DFT results

| Crystal | Case | Functional | Binding energy E_b of the iridium 4f7/2 level with respect to the Fermi energy after calibration to one experimental line [eV] | Ir 4f7/2 BE shift from the substrate signal [eV] |
|---|---|---|---|---|
| Ir(111), with a quarter layer of O in fcc hollows (2×2) | surface Ir atom (bonded to 9 Ir, and to C of the adsorbate; 1.1 Å below the adsorbate-free surface's top heavy atom) beside intact adsorbed CO, coverage 0.98 per nm² | RPBE ΔSCF on r2SCAN+rVV10 geometries | 60.93 | 0.13 |